First-principles data

With HSE06 on r2SCAN geometries, we obtain for the recoil ejection of Hf from the surface of a-HfO2 with each replaced O exchanged for 2 F, 0.8 per nm², starting from the bare surface (kick along the outward normal to the Hf atom, which has 5 Hf-O and 1 Hf-F bonds to the surface and lies 1.08 Å below the highest atom, 1.19 nm² cell at 0 K) (remark: not checked against measurements; a learned potential made the glass) an unrelaxed binding energy of Hf (cost of removal as a neutral atom, all atoms fixed) of 24.52 eV.